Calculated properties

C diffusion into the Nb(110) surface, 1.6 × 10¹⁴ C atoms/cm², from the preferred adsorption site to the preferred site up to 2.15 Å below the surface by rev-vdW-DF2 + harmonic transition-state theory → log10 of the rate coefficient in 1/s at 200 °C 1.5, log10 of the rate coefficient in 1/s at 300 °C 3.5, log10 of the rate coefficient in 1/s at 400 °C 4.9
Al vacancy on Al-terminated L12 Al3Sc(210), ideal bulk truncation, energetically most favorable termination by r²SCAN (remark: this method missed its lab check on pure metals' adatoms; its lowest form is 2 × Al vacancy plus Al adatom; a lower path may exist; a lower form of the defect may exist; uses lower magnetic states in which it wasn't relaxed; this ideal face wouldn't be stable in equilibrium) → diffusion barrier E_m perpendicular to [001] 1.49 eV, E‡ for migration at right angles to [001], relative to the unreconstructed defect configuration 1.48 eV
amorphous InGaZnO4, O atom (neighbours Ga at 1.81 Å (which has 4 O), Ga at 1.85 Å (4 O), Zn at 2.08 Å (4 O)), quenched, defect-free, sample ID 5 by HSE06 ΔSCF on r2SCAN geometries (remark: not checked against measurements; a learned potential made the glass) → O 1s chemical shift in binding energy, referenced to the average of all O sites in the defect-free film 0.74 eV
H2* dissociation to 2 H* on SiCl/Mo(321) at a coverage of 5.4 SiCl/nm², periodic surface cell of 1.11 square nanometres by RPBE//rev-vdW-DF2 (remark: an adsorbed state may be short-lived; the layer is metastable) → transition-state energy relative to the separately adsorbed products 0.99 eV
reaction Ru(PhEt)(chd)* → Ru(cyclo[CH2CHCHCHCHCH])(PhEt)* + H* on Ru(0001) precovered with 1.3 PhEt per nm², 1.59 nm² cell, PhEt: ethylbenzene, chd: 1,3-cyclohexadiene by r2SCAN+rVV10//rev-vdW-DF2 (remark: the same calculation in rev-vdW-DF2 missed its lab check on clean surfaces' barriers) → forward barrier E_a,fwd, referenced to the adsorbed reactant 0.80 eV, change in apparent activation energy relative to the clean surface, both measured from the gas phase 0.25 eV
gas-phase reaction MnH(CO)5 → MnH(CO)4 + CO by ωB97M(2)//PBE0-D3(BJ) (remark: this method missed its lab check) → BDE_298 214.4 kJ/mol
monoclinic ScAl7N8 (Cm, #8), Cr_i, ordered phase of the alloy by HSE → shortest Cr–N bond length, q = +3 1.89 Å, shortest Cr–N bond length, q = +2 1.98 Å, shortest Cr–N bond length, q = +1 2.04 Å, shortest Cr–N bond length, q = 0 2.13 Å, shortest Cr–N bond length, q = -1 1.96 Å
rutile TiO2 with 1 Y for Ti and 1 Ta for Ti in 16 formula units, lowest arrangement found, stress-free, space group Cm, the ideal rutile cell's axes a ≤ b, single domain at 0 K and fixed strain by GGA-PBEsol (remark: the same calculation in r2SCAN+rVV10 missed its lab check; the rutile cell can't hold a distortion that may lower it; functionals disagree on how polar it is; undoped rutile TiO2 comes out much too soft) → b-axis large-signal dielectric constant κ for a ±1 MV/cm field swing 283, polarization change ΔP along b under a field of 1 MV/cm applied in the stiffer sense 24.07 μC/cm2, stored energy density U under an electric field of 1 MV/cm in the less polarizable sense along b 11.10 J/cm³, field-induced polarization at 1 MV/cm along b in the softer sense 25.95 μC/cm2, volumetric capacitive energy density at 1 MV cm⁻¹ along b, for the field sign giving the larger induced polarization 12.12 J/cm³
B2 MgAg, no grain boundaries, completely diffuse surface scattering, orientation average by RPBE + a Boltzmann size-effect model (remark: not checked against measurements; its bulk resistivity comes from a calculation that missed its lab check) → ρ_film (5 nm, 295 K) 12.4 micro-ohm cm, ρ_film (10 nm, 295 K) 8.44 micro-ohm cm, ρ_film (20 nm, 295 K) 6.24 micro-ohm cm, ρ_film (50 nm, 295 K) 4.82 micro-ohm cm
tetragonal Hf0.5Zr0.5O2 in P42/nmc with Gd at 3.12% and Sc at 3.12% of the cation sites and O vacancies at 1.56% of the O sites for charge neutrality, zero stress, one Hf15Zr15GdScO63 special quasirandom structure (SQS) by r2SCAN+rVV10 (remark: not checked against measurements) → pseudocubic short-axis length 5.074 Å, middle pseudocubic lattice parameter 5.077 Å, longest edge of the pseudocubic cell 5.176 Å
CH3C(CH2)NH2(ads) → CH3C(CH)NH2(ads) + H(ads) on the Co(0001) surface by rev-vdW-DF2 (remark: this method missed its lab check) → forward barrier E_a,fwd, referenced to the adsorbed reactant 0.40 eV, transition-state energy referenced to the vapor-phase reactant -1.13 eV
subsurface interstitial B under the Al(111) surface, 2.0 B atoms/nm², most stable site up to 2.15 Å deep by rev-vdW-DF2 (remark: this method missed its lab check on pure metals) → E_abs(B) vs. BH3(g) − 3/2 H2(g) (exothermic if < 0) -0.01 eV
NH2/NH-terminated β-Si3N4(0001) (6.0 NH2/nm², 6.0 NH/nm²), etch step (*N)ZrF3 + HF(g) → *NH + ZrF4(g) (HF breaking the last Zr-N back bond; once the site has reacted with 2 HF; Zr in place of the reacting Si atom; the site also has a dative bond to *NH2), lateral cell size: 1.50 nm² by r2SCAN+rVV10 → Zr-F distance at the transition state (a bond that the reaction forms) 2.69 Å, N-H distance at the transition state (a bond that the reaction forms) 1.40 Å, fluorine–hydrogen separation in the transition state for the bond that breaks 1.09 Å, Zr-N distance at the transition state (a bond that the reaction breaks, shortest of 3) 2.21 Å, Zr-N distance at the transition state (a bond that the reaction breaks, longest of 3) 2.68 Å, lower limit on the imaginary-mode frequency ν_i at the saddle point 220 1/cm
tetragonal (P42/nmc) Hf0.5Zr0.5O2:La,F with La at a cation-site fraction of 3.12% and F at an anion-site fraction of 1.56%, zero stress, one Zr16Hf15LaO63F special quasirandom structure (SQS) by LDA (remark: not checked against measurements) → theoretical E_g (counting any defect levels) 4.12 eV
Si (elemental silicon), Al_Si–Au_Si center, charge -1, spin 1/2, about Cs symmetry, nucleus: Si with 3 Si at 2.32 to 2.37 Å and 1 Au at 2.40 Å, with the most spin, mean of 2 alike by DD-PBE0 on HSE06 geometries (remark: the isotropic part lacks core polarization) → isotropic hyperfine interaction with the ²⁹Si nucleus -77.0 MHz, ²⁹Si dipolar hyperfine coupling T (A∥ = a_iso + 2T) -20.3 MHz
the gas-phase dissociation CFClBrI → CFClI + Br by ωB97M-V//ωB97X-D3(BJ) (remark: not checked against measurements) → bond dissociation energy D_0 2.45 eV
tetragonal NbP (niobium monophosphide) (I41md, #109), [100](010) slip, cut between adjacent atomic planes with a spacing of 1.67 Å by LDA on r2SCAN geometries (remark: not checked against measurements) → unstable stacking fault energy γ_usf with relaxation only normal to the slip plane 2755 mJ/m²
interstitial H in amorphous In-Ga-Zn-O with an In:Ga:Zn atomic ratio of 1:1:2, charge state -1, H bonded to Zn (1.74 Å) and In (2.04 Å), closest O 2.58 Å away from H by r²SCAN (remark: a learned potential made the glass; this method's wavenumbers just missed their lab check) → highest H vibrational frequency in the harmonic approximation 1283 1/cm, H Bader charge -0.46 e
cubic Ni3Si (trinickel silicide) (Pm-3m, #221), r2SCAN lattice parameters and atomic positions by LAK + Boltzmann transport with a constant mean free path (remark: not checked against measurements) → orbital contribution to the transverse MR ratio (3-axis avg., B·λ = 100 T·nm) 0.62 %, orbital contribution to the transverse MR ratio (3-axis avg., B·λ = 1000 T·nm) 29 %, orbital magnetoresistance with field parallel to current (average of three axes, B times mean free path = 100 T nm) 0.075 %, orbital magnetoresistance with field parallel to current (average of three axes, B times mean free path = 1000 T nm) 1.5 %
substitutional hydrogen on an oxygen site, H_O, in amorphous indium gallium zinc oxide (In:Ga:Zn = 10:1:1), H bound to a pair of In atoms at distances of 1.83 and 1.94 Å, q = +1, no O closer to H than the one at 2.66 Å by r²SCAN (remark: a learned potential made the glass; this method's wavenumbers just missed their lab check) → highest H vibrational frequency in the harmonic approximation 1609 1/cm, H Bader charge -0.44 e
amorphous SiO2 with 4.1 OH per 100 Å² of surface, reaction O-H* + RuCp2 → O-Ru(C5H5)* + CpH (RuCp2 = bis(cyclopentadienyl)ruthenium) at a full inhibitor layer of bis(dimethylamino)dimethylsilane (bound by SiMe2(NMe2)2 + H* → SiC4H12N* + C2H7N; 2.1 per nm²), less one molecule per cell,, 1.45 nm² periodic slab model by optB88-vdW//r2SCAN+rVV10 (remark: not checked against measurements; one patch of a glass that a learned potential made; the reference layer relaxed to a lower form; the slab has a lower form) → energy of the transition state with respect to the separated reactants 1.28 eV, activation energy E_a referenced to the adsorbed state 2.23 eV, change in transition-state energy due to the inhibitor (inhibited − uninhibited, most favorable site on each) 1.03 eV, final-state energy with products adsorbed, relative to reactants at infinite separation 0.45 eV, ΔE_r for non-interacting reactants going to non-interacting products 1.75 eV
monoclinic (P21/c) HfO2 with Be on 6.25% of the cation sites and compensating vacancies on 3.12% of the O sites, stress-free, one quasi-random Hf30Be2O62 cell by HSE (remark: not checked against measurements) → theoretical E_g (counting any defect levels) 5.54 eV
freestanding (001)-oriented monoclinic Hf0.5Zr0.5O2 (P21/c) thin film with a thickness of 8 cation layers, Hf and Zr on alternating planes, each surface covered with 2 H2O per 27 Å² cell by r2SCAN+rVV10 (remark: not checked against measurements; sensitive to the arrangement of H) → distance between cation planes 7 and 8, counting from the side with the higher vacuum potential 2.626 Å
Pca2₁ Hf0.5Zr0.5O2 with 12.5% Y on cation sites, compensated by vacancies on 3.12% of O sites, (001) growth plane, +2% biaxial strain, disorder represented by a single quasi-random Hf14Zr14Y4O62 supercell by LDA (remark: not checked against measurements) → unit-cell dimension a 5.299 Å, cell parameter b 5.137 Å, lattice parameter c 5.011 Å
C_i at the fcc Cu asymmetric Σ75 (3 -4 0)/(2 -11 10) GB (52.2° misorientation), ML-potential energy ranking 10 of 70 (1 = lowest energy), solute loading 1.04 atoms per nm² by r2SCAN + Landauer transport (remark: this method missed its lab check on pure metals' clean boundaries) → solute contribution to the specific grain boundary resistance 0.056 fΩ m², ASR (area-specific resistance) 0.251 fΩ m², mean electron reflection probability 22.7 %, area-normalised Landauer conductance, G/A 0.9028 ×10¹⁵ S/m²
PSG with a 1:8 P:Si atomic ratio (modeled as Si32P4O74), one Ne atom, diffusion bottleneck of a single cell, in an Si5P1O6 ring, centered 2.13 Å from the closest atom of the guest-free glass, closest contact d(Ne–O) = 2.40 Å by r2SCAN+rVV10 (remark: the glass is a bond-switching model) → hopping distance for the barrier crossing 4.1 Å, net displacement of the most displaced host atom in the barrier-crossing event 0.2 Å, saddle-point energy of that single hop relative to its higher-energy endpoint (lower-precision settings) 0.52 eV, diffusion barrier of that individual hop from its more stable site, with coarser settings 0.65 eV
cubic Al3Zr (zirconium trialuminide) (Pm-3m, #221), Al–Zr vacancy pair by GGA-PBEsol (remark: the same calculation in r2SCAN missed its lab check on diffusion in compounds; a lower path may exist) → barrier height for migration 2.31 eV, E_a of diffusion including the defect formation energy, stoichiometric compound at 300 °C 3.81 eV, activation energy for migration, measured from the lowest-lying metastable configuration on the path 2.20 eV
Hf substituting for Mo adjacent to V_S in free-standing monolayer 2H-MoS2 by HSE (remark: such values missed their lab check) → (1+/0) CTL above the VBM -0.05 eV, (1+/0) CTL below the CBM 2.28 eV, ε(+1/0) − E_vac -6.43 eV, (0/1-) CTL above the VBM 0.91 eV, (0/1-) CTL below the CBM 1.31 eV, ε(0/-1) − E_vac -5.47 eV
an adlayer of atomic Ni on Al/Ni-terminated NiAl(110), 0.94 nm² cell by rev-vdW-DF2 → work function at a coverage of 1.1 per nm² 4.69 eV, Bader net charge per adsorbed species (mean) at 1.1/nm² -0.66 e, work function at a coverage of 17.0 per nm² 5.16 eV, Bader net charge per adsorbed species (mean) at 17.0/nm² -0.36 e, work function at a coverage of 19.2 per nm² 5.13 eV, Bader net charge per adsorbed species (mean) at 19.2/nm² -0.32 e
the reaction CH3CH(C)NCHCNC(CH2)CH2* → CH3CH(C)NCHCNC(CH)CH2* + H* on Ni(111) by optB88-vdW//rev-vdW-DF2 (remark: the same calculation in rev-vdW-DF2 missed its lab check) → forward barrier E_a,fwd, referenced to the adsorbed reactant 1.23 eV
the CsCl-type NiAl(110) / 7 atomic planes of N-terminated rock-salt TaN(111) / CsCl-type NiAl(110) junction, listed from the bottom up, matched at 8:11:8 surface cells, strained by up to 2.4%, each crystal's close-packed rows turned from the last one's by 8° then 8° by RPBE (remark: the same calculation in r2SCAN missed its lab check; an idealized interface; a lower structure may exist) → work of adhesion of the top NiAl on TaN 0.74 J/m²
gaseous NiCl2(PMe3)2 by ωB97M-V//PBE0-D3(BJ) (remark: a ground state's spin is unsure) → S–T gap (positive when the singlet is lower) 12.0 kJ/mol